Simulation summary

compound, symmetry, case, method, lowest Γ-point phonon frequency excluding acoustic modes (imaginary reported as negative) [cm^-1]
BaCuSn3, I4mm, -1% (100) biaxial strain, HSE06, 61.86
Zr2TiAg, P4/mmm, -, WC, 105.3
Ta4InC2P, P-6m2, -, HSE06, 76.09
InAlSi2, P4/mmm, -, PET-MAD-S 1.6 (machine-learned potential), 57.26